DFT results

When TlSb(BO$_3$)$_2$ [R$\bar{3}$, #148] is calculated with GGA-PBEsol, the net magnetic moment μ is 0.00 Bohr magnetons per atom.
When CaCd$_2$P$_2$ [P$\bar{3}$m1, #164] is calculated with r2SCAN+rVV10, the net magnetic moment μ is 0.00 Bohr magnetons per atom.
We ran r2SCAN+rVV10 on RbTl$_2$Cr$_3$O$_{12}$ [P$\bar{3}$, #147] and found that its net magnetic moment μ is 0.00 Bohr magnetons per atom.
We ran r²SCAN on Li$_4$MoO$_5$ [P$\bar{1}$, #2] and found that its net magnetic moment μ is 0.00 Bohr magnetons per atom.
We ran r²SCAN on LuAl$_2$GeSi [P3m1, #156] and found that its net magnetic moment μ is 0.00 Bohr magnetons per atom.
We ran r2SCAN+rVV10 on TlTaBr$_8$ [P$\bar{1}$, #2] and found that its net magnetic moment μ is 0.00 Bohr magnetons per atom.
When Li$_2$MgGeO$_4$ [C2/m, #12] is calculated with r²SCAN, the net magnetic moment μ is 0.00 Bohr magnetons per atom.
We ran r²SCAN on spinel CuZr$_2$S$_4$ and found that its net magnetic moment μ is 0.00 Bohr magnetons per atom.